formula, symmetry, theory, energy of mixing from Ge3Si and Sn3Si in the R3m structure [meV/atom]
SnGe2Si, Cm, SevenNet-l3i5 (machine-learned potential), 17.00